{"compound": "Cs2TcF6", "space_group": "P-3m1", "system": "(11-20) surface, 9.3 Å film", "method": "DFT (r2SCAN)", "calculated band gap Eg [eV]": 0.0}
{"compound": "Sc2SiO5", "space_group": "I41/amd", "system": "neutral Si vacancy, 32-atom cell, from the pure elements", "method": "DFT (r2SCAN)", "E_form [eV]": 16.0}
{"compound": "monoclinic Hf₂NbTe₆", "space_group": "C2/m, #12", "method": "DFT (r2SCAN)", "density of electronic states g(E) within roughly 0.2 eV on either side of the Fermi level [states/eV per atom]": 0.471}
{"compound": "tetragonal Fe₂Co₃Pd₃", "space_group": "P-4m2, #115", "system": "neutral antisite Fe on the Pd sublattice (Fe_Pd) (next to 4 Co, 4 Fe and 4 Pd), 32-atom supercell", "method": "DFT (r2SCAN)", "mean outward relaxation of the nearest neighbours around the defect [angstrom]": -0.028, "maximum host-atom displacement [angstrom]": 0.061}
{"compound": "rhombohedral YScSe₂", "space_group": "R-3m, #166", "method": "DFT (LDA)", "density of electronic states g(E) within roughly 0.4 eV on either side of the Fermi level [states/eV per atom]": 0.565}
{"compound": "triclinic Pb₂Sn₂S₃Te(100) surface", "space_group": "P-1, #2", "system": "20.7 Å thick film", "method": "optPBE-vdW", "remark": "doubtful: it includes the strain energy of another functional's geometry", "γ_surf [J/m²]": 0.5}
{"compound": "chalcopyrite-type zinc silicon phosphide", "system": "Mg at the Zn position (Mg_Zn), 1 in every 8 substituted", "method": "hybrid DFT (HSE06)", "calculated energy gap between occupied and unoccupied states [eV]": 2.004}
{"compound": "monoclinic Mo₃ReS₇Te", "space_group": "Pm, #6", "system": "neutral vacant S site (Va_S) (site 6 of 7), 24-atom supercell", "method": "r²SCAN+rVV10", "density of electronic states g(E) within roughly 0.4 eV on either side of the Fermi level [states/eV per atom]": 0.338, "degree of spin polarisation around EF [%]": 9.06, "total spin magnetic moment of the cell [μ_B]": 0.906, "maximum atom-resolved spin moment [μ_B]": 0.303}
{"compound": "triclinic GeSi₃C₃Sn", "space_group": "P1, #1", "system": "neutral vacant Si site (Va_Si) (site 6 of 6), 32-atom supercell", "method": "optB86b-vdW", "density of electronic states g(E) within roughly 0.4 eV on either side of the Fermi level [states/eV per atom]": 0.183}
{"compound": "tetragonal Mn₂CrCGe(100) surface", "space_group": "I4/mcm, #140", "system": "5.2 Å thick film", "method": "DFT (PBEsol)", "remark": "doubtful", "mean nearest-neighbour distance [angstrom]": 1.971, "slab thickness between the outermost nuclei [angstrom]": 4.216, "shortest nearest-neighbor distance [angstrom]": 1.815}
{"compound": "monoclinic YSc₅N₆", "space_group": "P2/m, #10", "method": "PET-MAD-S 1.6 (machine-learned potential)", "VRH shear modulus G [GPa]": 155.0, "E_VRH [GPa]": 362.7, "Poisson's ratio (Hill)": 0.170, "longitudinal wave velocity of the polycrystalline aggregate [km s⁻¹]": 9.156, "aggregate shear-wave velocity VS [km s⁻¹]": 5.774, "Debye temperature derived from elastic moduli [K]": 830.1}
{"compound": "tetragonal Ga₄NP₂As", "space_group": "P-4m2, #115", "system": "S at the P position (S_P), 1 in every 8 substituted", "method": "PET-OMat-S+D3(BJ) (machine-learned potential)", "substitution energy [eV]": -0.5}
{"compound": "tetragonal Cs₂InBr₅", "space_group": "I4mm, #107", "method": "WC", "remark": "doubtful: it includes the strain energy of another functional's geometry", "E_form [eV atom⁻¹]": -1.5}
{"compound": "monoclinic bismuth selenide", "space_group": "P2₁/m, #11", "method": "DFT (r2SCAN)", "unit-cell edge length a [angstrom]": 7.389, "length of lattice vector b [angstrom]": 4.162, "c lattice constant [angstrom]": 10.38}
{"compound": "MgTa2Pd9", "space_group": "P4/mmm", "method": "DFT (PBEsol)", "density of electronic states g(E) within roughly 0.4 eV on either side of the Fermi level [states/eV per atom]": 0.483}
{"compound": "monoclinic SnGeSe₂", "space_group": "P2₁/m, #11", "system": "sheet, 1 monolayer", "method": "r²SCAN+rVV10", "energy of cleavage [J/m²]": 0.5}
{"compound": "tetragonal MgZrRuRh", "space_group": "P4mm, #99", "system": "Sn at the Mg position (Sn_Mg), 1 in every 8 substituted", "method": "r²SCAN+rVV10", "density of electronic states g(E) within roughly 0.4 eV on either side of the Fermi level [states/eV per atom]": 0.393}
{"compound": "rhombohedral CaPd₄In₂Sn", "space_group": "R-3m, #166", "method": "AM05", "density of electronic states g(E) within roughly 0.4 eV on either side of the Fermi level [states/eV per atom]": 0.353}
{"compound": "hexagonal U₂Ni₁₂P₇", "space_group": "P-6, #174", "system": "neutral vacant P site (Va_P) (7-fold site), 42-atom simulation cell, with respect to the elemental phases", "method": "N12", "remark": "doubtful: it includes the strain energy of another functional's geometry", "E_form [eV]": 3.7}
{"compound": "tetragonal Mn₄CuAl₅", "space_group": "P4/mmm, #123", "system": "neutral vacant Cu site (Va_Cu), 40-atom simulation cell, with respect to the elemental phases", "method": "N12", "remark": "doubtful: it includes the strain energy of another functional's geometry", "E_form [eV]": 1.0}
{"compound": "tetragonal CrNi₁₄Cu", "space_group": "P4/mmm, #123", "system": "neutral antisite Cr on the Ni sublattice (Cr_Ni) (site 1 of 5), 32-atom supercell", "method": "DFT (PBEsol)", "remark": "doubtful", "density of electronic states g(E) within roughly 0.4 eV on either side of the Fermi level [states/eV per atom]": 1.504, "degree of spin polarisation around EF [%]": -19.74, "total spin magnetic moment of the cell [μ_B]": 7.945, "maximum atom-resolved spin moment [μ_B]": 0.758}
{"compound": "trigonal SrCaNi₃(11-20) surface", "space_group": "P3m1, #156", "system": "4.0 Å thick film", "method": "WC", "density of electronic states g(E) within roughly 0.2 eV on either side of the Fermi level [states/eV per atom]": 1.208}
{"compound": "Ta2Fe3Co", "space_group": "P63/mmc", "system": "(10-10) surface, 4.1 Å film", "method": "DFT (PBEsol)", "net spin moment [μB per atom]": 1.0}
{"compound": "monoclinic In₂GaSe₃", "space_group": "C2/m, #12", "system": "Pb at the Ga position (Pb_Ga), 1 in every 6 substituted", "method": "DFT (LDA)", "remark": "doubtful: it includes the strain energy of another functional's geometry", "substitution energy [eV]": 0.9}